{"formula": "YAG (YAG)", "sg": "No. 230", "case": "W_{Al} defect, Wyckoff 16a site with 6 O neighbours, mean distance 1.92 Å, under the most favourable growth conditions, Δμ_W = 0 eV and Δμ_Al = -3.39 eV relative to the elemental phases", "xc": "r2SCAN with HSE06 band edges", "remark": "not checked against measurements", "formation energy with Fermi level at valence band top (charge +2) [eV]": -5.47, "formation energy with Fermi level at valence band top (charge +1) [eV]": -2.04, "formation energy with Fermi level at valence band top (charge 0) [eV]": 2.31, "formation energy with Fermi level at valence band top (charge -1) [eV]": 8.28, "formation energy with Fermi level in mid gap [eV]": 0.78}
{"formula": "substitutional H on an O site in amorphous gallium zinc oxide (Ga/Zn = 1/5)", "case": "Zn–H–Zn bridge in charge state -1, bonds of 1.63 and 1.65 Å, min. H···O separation 2.75 Å", "xc": "r2SCAN", "remark": "a learned potential made the glass; this method's wavenumbers just missed their lab check", "highest harmonic wavenumber of H [cm-1]": 1762, "Bader charge of H [e]": -0.45}
{"formula": "OH-terminated α-cristobalite SiO2(101) bearing 4.9 single Si–OH groups per square nanometer", "case": "surface O atom (bonded to Si, and to Hf of the adsorbate; 0.3 Å below the adsorbate-free surface's top heavy atom) beside the adsorbed product of the step O-HfCl3* + HCOOH → O-HfCl2(O2CH)* + HCl (earlier: HfCl4 binds at O-H and loses Cl as HCl), 0.61 nm⁻² coverage", "xc": "PBEsol ΔSCF on r2SCAN+rVV10 geometries", "remark": "its lab check passed, but had no case like this; the product may have lower forms", "core-level O 1s binding energy (from the vacuum level of the adsorbate-free surface, calibrated to one measured line) [eV]": 537.20, "core-level O 1s binding-energy shift (relative to the substrate's own line) [eV]": -0.74}
{"formula": "wurtzite GaN containing 16.7 at.% gadolinium relative to total cations", "case": "(0001) film, -3% biaxial strain, one Ga40Gd8N48 SQS", "xc": "PBEsol", "remark": "not checked against measurements", "electromechanical coupling kt² [%]": 0.7}
{"formula": "layered hexagonal (held flat) GaN with Sc on 50% of the cation sites", "case": "clamped to the wurtzite phase's (0001) plane at +1% biaxial strain, one quasi-random Ga24Sc24N48 cell", "xc": "HSE06 on r2SCAN+rVV10 geometries", "remark": "not checked against measurements", "highest filled level relative to the wurtzite film's (aligned at the anions) [eV]": 0.74, "lowest empty level relative to the wurtzite film's (aligned at the anions) [eV]": -0.41}
{"formula": "magnesium-doped Hf0.5Zr0.5O2 in the polar Pca2_1 phase, Mg on 3.12% of cation sites with compensating V_O on 1.56% of O sites", "case": "(001) film, +1% biaxial strain, one Zr16Hf15MgO63 SQS", "xc": "r2SCAN+rVV10", "density [g/cm³]": 7.895, "effective polar phonon frequency [cm-1]": 296}
{"formula": "the aqueous cleavage of the Si-N bond of Si(NH2)3-NHSiH3 (a cluster model of silicon nitride) by acetic acid", "case": "3 further explicit waters, etchant at 1 mol/L, associative path", "xc": "ωB97M-V/C-PCM//B3LYP-D4", "remark": "this method missed its lab check; probably overstates the barrier, as another protonated group would leave first; ωB97M-V's Si-N barriers are far below those from measured etch rates", "Gibbs energy barrier at 25 °C (largest rise from the reactants or any minimum reached first, even off the path) [kJ/mol]": 96.9, "log10 of the Eyring rate per bond in s⁻¹ (25 °C, 1 mol/L of etchant)": -4.2}
{"formula": "NF3 adsorbed on bare amorphous InGaZnO4", "case": "coverage 0.86 per nm², reacted: split into NO (with O from the surface, on O), F (on In and Zn) and 2 × F (on Ga), 3 F-N bonds opened", "xc": "r2SCAN+rVV10", "remark": "not checked against measurements; one small patch, and a learned potential made the glass; other products may be lower", "reactive adsorption energy from the gas (negative if exothermic) [eV]": -5.98}
{"formula": "gaseous ReO3Br", "case": "name: bromotrioxorhenium", "xc": "ωB97M-V without VV10//ωB97X-D3(BJ)", "remark": "not checked against measurements", "mean static electronic polarizability [Å³]": 9.84}
{"formula": "bond scission of adsorbed CH3CH2C that gives CH3CHC* and H* on rhodium (211)", "xc": "harmonic transition-state theory on optB88-vdW//rev-vdW-DF2", "remark": "the same calculation in rev-vdW-DF2 missed its lab check on barriers", "log10 of the forward rate constant in s⁻¹ (200 °C)": 6.8, "log10 of the forward rate constant in s⁻¹ (300 °C)": 7.9, "log10 of the forward rate constant in s⁻¹ (400 °C)": 8.6, "log10 of the backward rate constant in s⁻¹ (300 °C, per site at unit coverages)": 6.5}
{"formula": "hydroxyl-covered anatase TiO2(001) with a terminal OH density of 4.7 × 10¹⁴ cm⁻²", "case": "Mo atom (in F5Mo; bonded to 5 F, and to O of the surface) of reacted MoF6 (split into F5MoO (with O from the slab, on Ti) and F (on Ti)), 0.78 nm⁻² coverage", "xc": "r2SCAN ΔSCF on r2SCAN+rVV10 geometries", "remark": "its lab check passed, but had no case like this; the real surface's full reconstruction is left out; its calibration, in a metal, may not carry over; other products may be lower; less sure, as electrons probably drifted into a level that the hole pulls down; functionals disagree widely; less sure for a transition metal in a compound", "core-level Mo 3d5/2 binding energy (from the vacuum level of the adsorbate-free surface, calibrated to one measured line) [eV]": 240.05}
{"formula": "diamond cubic silicon", "case": "N_{Si} defect, charge 0, spin 1/2, about C3v symmetry, nucleus: Si with 3 Si at 2.32 Å, with the most spin", "xc": "PBEsol on HSE06 geometries", "net spin on the atom (in its Voronoi cell) [electrons]": 0.399}
{"formula": "bare Cu2O(111)", "case": "ordered monolayer of the phosphonic acid C11H25O3P (R-PO(OH)2 → RPO3H* + H*, R = undecyl, H* on a surface anion)", "xc": "optB88-vdW on rev-vdW-DF2 geometries", "remark": "this kind of calculation missed its lab check; a non-stoichiometric surface may be more stable; at one density or more, not every molecule is bonded to the surface; at one density or more, protons moved, so the layer isn't quite the equation's product; at one density or more, includes a rearrangement of the surface", "packing density with the lowest energy per molecule (out of 3.23 and 4.84) [molecules/nm²]": 3.23}
{"formula": "Sb substituting for one Si atom at a depth of 5.3 Å in Si-terminated ZrSi2(021)", "case": "axes c < a < b", "xc": "rev-vdW-DF2", "height of Sb above the clean surface's top atoms [Å]": -5.23, "displacement of Sb from the lattice site [Å]": 0.06, "distance from Sb to the nearest Si [Å]": 2.75, "distance from Sb to the nearest Zr [Å]": 2.85, "Bader charge of Sb [e]": -0.48, "largest displacement of a host atom [Å]": 0.20}
{"formula": "pristine AlN (10-10) facet", "case": "C atom (bonded to 2 C and O, and to N of the surface) of intact adsorbed acetylacetone (enol), 1.08 nm⁻² coverage", "xc": "PBEsol ΔSCF on r2SCAN+rVV10 geometries", "remark": "not checked against measurements; at best metastable, as a reacted form is lower", "core-level C 1s binding-energy shift (relative to C bonded to O and 2 C in gaseous Hacac, 1.31, 1.38 and 1.49 Å from its heavy neighbours) [eV]": -0.03}
{"formula": "bond scission of adsorbed CH3NHC that gives CH2NHC* and H* on nickel (111)", "xc": "optB88-vdW//rev-vdW-DF2", "remark": "not checked against measurements", "reaction energy (each species adsorbed separately) [eV]": 0.71}
{"formula": "gaseous HfBr", "case": "name: hafnium monobromide", "xc": "ωB97X-D3(BJ)", "zero-point energy [eV]": 0.016, "harmonic wavenumber [cm-1]": 263}
{"formula": "isolated neutral B–Na atom pair", "case": "lowest state identified, spin-unrestricted SCF", "xc": "scalar-relativistic r2SCAN", "net number of unpaired spins (2 Å apart)": 2, "net number of unpaired spins (2.2 Å apart)": 2}
{"formula": "unsupported (110) nanosheet comprising 6 cationic layers of t-Hf0.5Zr0.5O2 (P42/nmc)", "case": "3.6 × 3.6 × 5.2 Å cell setting, Hf/Zr ordered in alternate layers, 2 O removed per 26 Å² of each surface and 2 F added per atom removed", "xc": "r2SCAN+rVV10", "remark": "the same calculation in HSE06 missed its lab check; it may have no barrier to the lower form; only metastable; the k-mesh can miss a band edge", "ionisation energy (from the bulk band edge, mean of both faces) [eV]": 8.32}
{"formula": "boron-doped amorphous silica (4 B per 15 Si, Si30B8O72 supercell)", "case": "reaction Si-O + H2O → Si-OH + H-O of one molecule with one Si-O bond, in the final state, for one site chosen for a low-lying TS (bond length 1.62 Å, attacked Si neighbors: 4 O, leaving O neighbors: 2 Si, Si–O–Si angle: 149°)", "xc": "r2SCAN+rVV10", "remark": "the glass is a bond-switching model", "distance from the attacked Si to the leaving O [Å]": 2.97, "distance from the attacked Si to the molecule's O [Å]": 1.61, "distance from the molecule's O to the transferred H [Å]": 3.27, "distance from the leaving O to the transferred H [Å]": 0.97}
{"formula": "fluorinated m-ZrO2(-111) (18.0 F/nm²) with adsorbed SF6", "case": "adsorbed without dissociation, 0.75/nm²", "xc": "r2SCAN+rVV10", "remark": "the surface is metastable, as it has a lower form", "net Bader charge on the adsorbate [e]": 0.00, "vacuum level shift on adsorption [eV]": -0.24}
{"formula": "isolated neutral He–Re atom pair", "case": "b = 0 trajectory on the lowest electronic state found, as a function of relative translational energy", "xc": "scalar-relativistic CCSD(T)", "remark": "not checked against measurements", "distance of closest approach (at 300 eV) [Å]": 0.4732, "distance of closest approach (at 1000 eV) [Å]": 0.2988, "distance of closest approach (at 3000 eV) [Å]": 0.1835}
{"formula": "Mo(CO)6 adsorbed on bare Ir(111)", "case": "coverage 0.98 per nm², intact", "xc": "r2SCAN+rVV10", "remark": "at best metastable, as a reacted form is lower in r2SCAN+rVV10", "deformation energy of the surface [eV]": 0.97, "deformation energy of the adsorbate [eV]": 2.93, "interaction energy of the deformed adsorbate and surface [eV]": -7.30, "nonlocal dispersion term of the adsorption energy [eV]": -0.99}
{"formula": "reaction Mo(CH3)F5* + H* → MoF5* + CH4* on the Mo(111) surface", "xc": "optB88-vdW//rev-vdW-DF2", "remark": "this method puts whole depositions too far uphill", "reaction energy (each species adsorbed separately) [eV]": -0.57}
{"formula": "the gas-phase dissociative electron attachment e⁻ + (SiH3)2O → SiH3⁻ + SiH3O", "xc": "PBE0-D3(BJ)//ωB97X-D3(BJ)", "remark": "not checked against measurements", "thermochemical threshold energy at 0 K [eV]": 3.89}
{"formula": "hydroxyl-covered monoclinic HfO2(-111) with OH densities of 2.3 nm⁻² (terminal) and 2.3 nm⁻² (bridging)", "case": "surface O atom (bonded to H and Hf, and to Al of the adsorbate; accepting an H bond from O; level with the adsorbate-free surface's top heavy atom) beside intact adsorbed AlMe2(OiPr), 0.76 nm⁻² coverage", "xc": "PBEsol ΔSCF on r2SCAN+rVV10 geometries", "remark": "its lab check passed, but had no case like this", "core-level O 1s binding energy (from the vacuum level of the adsorbate-free surface, calibrated to one measured line) [eV]": 537.36, "core-level O 1s binding-energy shift (relative to the substrate's own line) [eV]": 2.02}
{"formula": "β-gallium oxide", "case": "N_{O} defect, charge +2, spin 1/2, on the O site with 3 Ga at a mean 1.91 Å, about C1 symmetry, nucleus: Ga with 5 O at 1.90 to 2.00 Å, 2.98 Å from the atom with the most spin", "xc": "r2SCAN on HSE06 geometries", "remark": "the isotropic part lacks core polarization; in a test radical the isotropic part was over 25% off the all-electron value", "isotropic ⁶⁹Ga hyperfine coupling a [MHz]": -10.8, "axial ⁶⁹Ga hyperfine coupling b (A∥ = a + 2b) [MHz]": 1.44}
{"formula": "aqueous-phase Si–O bond scission by HF in the Si model cluster Si(SiH3)3-OH", "case": "microsolvated by 3 extra waters, 1 mol/L etchant, associative route", "xc": "ωB97M-V/SMD//B3LYP-D4", "remark": "this method missed its lab check", "electronic energy of the reactant complex relative to the separated reactants [kJ/mol]": -32.0, "electronic energy of the first transition state relative to the separated reactants (Si-F forms and 2 H transfers) [kJ/mol]": 8.9, "electronic energy of the intermediate relative to the separated reactants (adduct) [kJ/mol]": 4.0, "electronic energy of the second transition state relative to the separated reactants (Si-O breaks and 2 H transfers) [kJ/mol]": 4.6, "electronic energy of the product complex relative to the separated reactants [kJ/mol]": -50.9}
{"formula": "glassy Ta2O5", "case": "reaction Ta-O + NH3 → Ta-NH2 + H-O of one molecule with one Ta-O bond, for cleavage of one 2.04 Å bond selected for a low transition-state energy, where the attacked Ta has 6 O neighbors and the departing O has 2 Ta neighbors, with an Ta–O–Ta angle of 159°", "xc": "transition-state theory on r2SCAN+rVV10", "remark": "not checked against measurements; a learned potential made the glass; other bonds change too; the search is unsure in glasses with a metal; rough, as the saddle's unstable mode wasn't resolved; the attacked bond doesn't fully break; includes a lasting rearrangement of the glass; a higher saddle may lie on the way; no tunnelling or back reaction", "log10 of the rate per bond in s⁻¹ (in equilibrium with the gas at 1 bar, 400 °C)": 4.4, "log10 of the rate per bond in s⁻¹ (in equilibrium with the gas at 1 bar, 900 °C)": 4.4}
{"formula": "diffusion of the interstitial N in bulk CsCl-type RuAl", "xc": "r2SCAN", "remark": "not checked against measurements", "migration barrier [eV]": 1.97}
{"formula": "amorphous Ga-Zn oxide (Ga:Zn = 5:1)", "case": "O atom (bonded to 3 Ga; 2.91 Å from the defect) at interstitial H (charge +1; as a hydroxyl; nearest metals Ga at 2.4 Å, Zn at 2.4 Å, Ga at 2.6 Å, Ga at 3.1 Å and Ga at 3.2 Å)", "xc": "r2SCAN", "remark": "such values missed their lab check; a learned potential made the glass", "quadrupole coupling C_Q of ¹⁷O [MHz]": 5.85, "field-gradient asymmetry η": 0.20}
{"formula": "Ge(OH)2F-OSiH3 + F⁻(aq) (Ge–O cleavage, SiGe oxide cluster model)", "case": "microsolvated by 3 extra waters, 1 mol/L etchant, associative route", "xc": "PBE0-D3(BJ)/SMD//B3LYP-D4", "remark": "this method missed its lab check", "Gibbs energy of the third intermediate relative to the separated reactants (adduct, 25 °C) [kJ/mol]": 26.3, "Gibbs energy of the fourth transition state relative to the separated reactants (Ge-O breaks, 25 °C) [kJ/mol]": 29.8, "Gibbs energy of the product complex relative to the separated reactants (25 °C) [kJ/mol]": -9.5}